{"compound": "monoclinic ZrO2", "space_group": "P21/c", "system": "Cl_O, charge +2, spin 1/2, on the O site with 3 Zr at a mean 2.09 Å, about C1 symmetry, nucleus: Zr with 6 O at 2.02 to 2.33 Å and 1 Cl at 2.45 Å, 2.33 Å from the atom with the most spin", "method": "PBEsol on HSE06 geometries", "remark": "this charge is never the stable one; the sign means little, as η is near 1", "quadrupole coupling eQVzz/h of ⁹¹Zr [MHz]": 28.2}
{"compound": "ordered Hf0.5Zr0.5O2", "space_group": "Pc", "system": "V_O-V_Hf, polar orthorhombic phase, Hf and Zr in alternate (001) planes, charge -1, spin 1/2, on the O site with 2 Hf and 1 Zr at a mean 2.11 Å, about C1 symmetry, nucleus: Zr with 7 O at 2.10 to 2.25 Å, 2.1 Å from the atom with the most spin", "method": "r2SCAN on HSE06 geometries", "remark": "this charge is never the stable one", "quadrupole coupling eQVzz/h of ⁹¹Zr [MHz]": -28.6, "net spin on the atom (in its Voronoi cell) [electrons]": -0.007}